{"formula": "Ti6Al2P", "sg": "P-62m", "case": "neutral Al-on-Ti antisite (14-fold site), 54-atom cell, from the pure elements", "xc": "DFT-r2SCAN", "formation enthalpy [eV]": 0.31}
{"formula": "RhPt5Pd4(110) slab", "sg": "P4/mmm, No. 123", "case": "7.8 Å thick", "xc": "mBEEF", "remark": "doubtful: it includes the strain energy of another functional's geometry", "surface energy per unit area [J m⁻²]": 1.83}
{"formula": "Fe7Pt3Ni2", "sg": "P2/m, No. 10", "case": "neutral vacant iron site (site 2 of 5), 24 atoms per supercell, pure elements as reference", "xc": "DFT-r2SCAN", "formation enthalpy [eV]": 1.66}
{"formula": "Hg2ZnSTe2", "sg": "Cm, No. 8", "case": "neutral vacant mercury site (site 1 of 4), 36 atoms per supercell, pure elements as reference", "xc": "DFT-HSE06", "remark": "doubtful: it includes the strain energy of another functional's geometry", "formation enthalpy [eV]": 1.19}
{"formula": "MgCd3Zn2O6", "sg": "Cm, No. 8", "xc": "DFT-r2SCAN", "lattice parameter a [angstrom]": 18.32, "b-axis length [angstrom]": 3.404, "c [angstrom]": 5.313}
{"formula": "HfV3O8", "sg": "Cm, No. 8", "case": "neutral vacant vanadium site (site 1 of 3), 36-atom supercell", "xc": "r2SCAN+D3(BJ)", "density of states N(E) averaged over approximately EF ± 0.4 eV [states/eV per atom]": 0.090, "spin polarization near the Fermi level [%]": 78.54, "total spin magnetic moment of the cell [μ_B]": 4, "largest local spin magnetic moment μ_spin [μ_B]": 0.845}
{"formula": "Y6Cu2Sn2SeS13", "sg": "P3, No. 143", "xc": "DFT-HSE06", "lattice parameter a [angstrom]": 9.772, "c [angstrom]": 6.267}
{"formula": "WNiP", "sg": "P31m, No. 157", "case": "carbon-for-phosphorus substitution (3-fold site), 1/9 substitution", "xc": "TM", "density of states N(E) averaged over approximately EF ± 0.4 eV [states/eV per atom]": 0.550}
{"formula": "RhCo", "case": "slab cut parallel to the (110) plane, thickness ≈ 9 Å, indexed as {100} in the underlying cubic cell, Al substituted for the outermost Co", "xc": "DFT-r2SCAN", "magnetization M [μ_B/atom]": 0.90}
{"formula": "MgHgSe2", "sg": "Pmn2_1, No. 31", "case": "iodine-for-selenium substitution (next to 1 Hg and 3 Mg), 1/16 substitution", "xc": "vdW-DF", "remark": "doubtful: it includes the strain energy of another functional's geometry", "substitution energy E_sub [eV]": 0.35}
{"formula": "MgAu2AgAl2", "sg": "P-3m1, No. 164", "xc": "DFT-r2SCAN", "density of states N(E) averaged over approximately EF ± 0.2 eV [states/eV per atom]": 0.244}
{"formula": "GeSi12C", "sg": "R3m", "case": "In substituting for Ge, 1 in 4", "xc": "PET-MAD-S 1.6 (machine-learned potential)", "substitution energy E_sub [eV]": 1.41}
{"formula": "Mg2Sc3Hf", "sg": "P4/mmm", "xc": "DFT-r2SCAN", "lattice parameter a [angstrom]": 3.241, "c [angstrom]": 13.36}
{"formula": "HfZr2SnSe8", "sg": "P-3m1", "case": "V substituting for Sn, 1 in 4", "xc": "rMS-RPBEl", "remark": "doubtful: the moment doesn't fit the electron count, so bands are partly filled on this k-mesh", "total spin magnetic moment of the cell [μ_B]": 1.222, "largest local spin magnetic moment μ_spin [μ_B]": 1.457}
{"formula": "Pd8SbP2(100) slab", "sg": "C2/m, No. 12", "case": "10.6 Å thick", "xc": "DFT-r2SCAN", "surface energy per unit area [J m⁻²]": 1.17}
{"formula": "TiCo", "sg": "Pnma", "case": "(100) surface, 10.4 Å film", "xc": "HISS", "WF [eV]": 3.45}
{"formula": "BaZn2InSn(100) slab", "sg": "P4/nmm, No. 129", "case": "7.0 Å thick", "xc": "DFT-PBEsol", "density of states N(E) averaged over approximately EF ± 0.2 eV [states/eV per atom]": 0.508}
{"formula": "Li2BaSrBi2", "sg": "P-3m1, No. 164", "xc": "PET-OMat-S (machine-learned potential)", "volume [A^3/atom]": 31.9}
{"formula": "MAX-phase Mo2GaC", "case": "chromium-for-gallium substitution, 1/8 substitution", "xc": "DFT-r2SCAN", "density of states N(E) averaged over approximately EF ± 0.4 eV [states/eV per atom]": 0.581, "spin polarization near the Fermi level [%]": 8.62, "total spin magnetic moment of the cell [μ_B]": 3.529, "largest local spin magnetic moment μ_spin [μ_B]": 3.555}
{"formula": "TaW2Mo5", "sg": "I4/mmm, No. 139", "case": "neutral vacant tungsten site, 32-atom supercell", "xc": "DFT-HSE06", "density of states N(E) averaged over approximately EF ± 0.4 eV [states/eV per atom]": 0.474}
{"formula": "V5Ga3", "sg": "I-4m2, No. 119", "xc": "DFT-r2SCAN", "lattice parameter a [angstrom]": 3.669, "c [angstrom]": 16.20}
{"formula": "In6As5Sb", "sg": "C2, No. 5", "case": "neutral vacant arsenic site (site 3 of 5), 36-atom supercell", "xc": "DFT-r2SCAN", "mean radial shift ⟨Δr⟩ of the defect's first neighbours (negative if inward) [angstrom]": -0.174, "maximum atomic displacement in the host lattice [angstrom]": 0.521}
{"formula": "RhSi3As2", "sg": "P1, No. 1", "case": "ruthenium-for-rhodium substitution (site 1 of 2), 1/6 substitution", "xc": "DFT-PBEsol", "substitution energy E_sub [eV]": 1.09}
{"formula": "TlCuHfS3", "sg": "Cmcm, No. 63", "case": "zirconium-for-hafnium substitution, 1/6 substitution", "xc": "DFT-r2SCAN", "lattice parameter a [angstrom]": 3.709, "b-axis length [angstrom]": 14.24, "c [angstrom]": 9.768, "average bond length at the dopant site (6 nearest neighbors) [angstrom]": 2.597, "atomic volume change ΔΩ/Ω0 [%]": 0.196}